bixbyite Dy2O3, F_i defect / DD-RSH-CAM (remark: a lower state may be missing; this method missed its lab check on levels) / PL FWHM (300 K, electron capture, initial charge 0): 0.70 eV
GaAs, (Si_Ga–V_As) defect complex, total spin moment of 0 μB in the 0 charge state and 1 μB in the -1 charge state / HISS (remark: the same atoms are lower as another defect; other motions may carry the capture; such barriers missed their lab check, and real ones can be far lower) / Marcus activation energy for hole capture by the defect in charge state -1: 0.46 eV
Mn substituting for Mo at the (112)[1-10] symmetric tilt grain boundary in C11b MoSi2, 2.44 solute atoms per nm² / r2SCAN (remark: the functionals differ on the solute's moment) / local magnetic moment on the Mn solute: 1.42 Bohr magnetons
self-trapped holes (peroxide, charge state +2) in amorphous In-Zn-O (In:Zn = 1:5), on atoms within a few Å of an O site at the top of the valence band, originally bonded to Zn at 1.94 Å, Zn at 1.99 Å, Zn at 2.03 Å, Zn at 2.06 Å, Fermi level at the conduction band minimum, against the perfect film / r2SCAN (remark: a learned potential made the glass; not checked against measurements, and a related check on crystals missed; one site in one model; includes a lasting rearrangement of the glass; the holes would rather be in the valence band) / formation energy in charge state +2: 2.86 eV
the gas-phase dissociative electron attachment e⁻ + GaH2(OiPr) → GaH2 + OiPr⁻ / ωB97M-V//ωB97X-D3(BJ) (remark: not checked against measurements) / thermochemical reaction threshold ΔE(0 K): 2.31 eV
heterobilayer with MoS2 on top of polar CuGaP2Se6, 2×2 MoS2 on the Cu side of a 1×1 polar layer strained to match, P toward MoS2 / r2SCAN+rVV10 (remark: not checked against measurements) / valence band offset (MoS2 VBM minus polar-layer VBM): -0.355 eV / E_VBM(MoS2) − E_vac(below the polar layer): -6.379 eV / energy of the MoS2 conduction band minimum minus that of the polar layer: 0.077 eV / conduction band minimum of MoS2 relative to the vacuum level below the polar layer: -4.635 eV
diamond (C), W_i defect, neutral, defect concentration 1 × 10²⁰ cm⁻³ / HSE06 (partly with r2SCAN force constants) + T-matrix and Boltzmann transport (remark: the same calculation in r2SCAN missed its lab check; from a small supercell, whose images affect the defect strongly) / ⟨τ_ph-def⁻¹⟩ at 4 THz: 44 ns⁻¹ / ⟨τ_ph-def⁻¹⟩ at 6 THz: 1000 ns⁻¹ / ⟨τ_ph-def⁻¹⟩ at 8 THz: 130 ns⁻¹ / ⟨τ_ph-def⁻¹⟩ at 12 THz: 77 ns⁻¹ / ⟨τ_ph-def⁻¹⟩ at 16 THz: 180 ns⁻¹ / ⟨τ_ph-def⁻¹⟩ at 24 THz: 170 ns⁻¹
theta-Al2O3 (space group C2/m), vacancy of Al next to a vacancy of O, charge 0, spin 1/2, on the Al site with 4 O at a mean 1.77 Å and the O site with 3 Al at a mean 1.83 Å, about Cs symmetry, nucleus: O with 4 Al at 1.81 to 2.03 Å, 2.61 Å from the atom with the most spin, mean of 2 alike / HSE06 / ¹⁷O HFC principal value A_ii (lowest in magnitude): -1.83 MHz / ¹⁷O A-tensor eigenvalue of intermediate magnitude: -1.88 MHz / oxygen-17 hyperfine interaction tensor eigenvalue farthest from zero: -18.4 MHz / A_iso^core(¹⁷O): 4.21 MHz